Within r2SCAN, CoNiGa2 (P4/mmm) is found to have a free-carrier plasma frequency of 6.28 eV, a root-mean-square Fermi velocity of 8.15 ×10⁵ m/s, a λ × ρ0 of 10.5 ×10⁻¹⁶ Ω m², a lowest Drude plasma frequency of 6.26 eV, a plasma frequency along the direction where it is highest of 6.33 eV and a ρλ along the most favorable axis of 10.3 ×10⁻¹⁶ Ω m². Within r2SCAN, ZrNiAl (Pnma) is found to have a free-carrier plasma frequency of 3.40 eV, a root-mean-square Fermi velocity of 3.26 ×10⁵ m/s, a λ × ρ0 of 14.8 ×10⁻¹⁶ Ω m², a lowest Drude plasma frequency of 2.58 eV, a plasma frequency along the direction where it is highest of 4.55 eV and a ρλ along the most favorable axis of 8.59 ×10⁻¹⁶ Ω m².